First-principles data

Calculations on C2HgN2Se2 (space group P21/c) with r²SCAN+D3(BJ) yield a lowest Γ-point phonon frequency excluding acoustic modes (imaginary reported as negative) of 13.34 1/cm.
Calculations on orthorhombic CuNb (space group Pmmn) with SCAN+rVV10 (remark: doubtful: it includes the strain energy of another functional's geometry) yield a formation energy per atom of 0.11 eV/atom.
Calculations on tetragonal In$_{4}$NiIr (space group P4/mmm) (on the lattice of IrNiSn4) with AM05 yield a calculated E$_{g}$ of 0.00 eV.
With HSE06, we obtain for TiMgO$_{3}$ perovskite (space group Pnma) a density ρ of 4.088 g cm⁻³, a mean nearest-neighbor separation of 1.963 angstrom, a length of lattice vector a of 5.254 angstrom, a b lattice parameter of 7.384 angstrom, a length of lattice vector c of 5.033 angstrom and an average Ti-site bond length (6 nearest neighbors) of 1.948 angstrom. In experiments on TiMgO3 (hexagonal, R-3), the density is 3.91 g/cm³.